{"compound": "SrCa2LaRh", "space_group": "No. 123", "method": "PET-OMat-S (machine-learned potential)", "lowest zone-center optical phonon frequency (negative if imaginary) [cm-1]": 64.48}
{"compound": "PbN3Cl", "space_group": "No. 11", "system": "uniaxial strain ε = +0.8% along [001]", "method": "GGA-PBEsol", "lowest zone-center optical phonon frequency (negative if imaginary) [cm-1]": 33.39, "mean electronic dielectric constant ε_∞": 5.471, "n_avg (long-wavelength limit, mean over directions)": 2.339}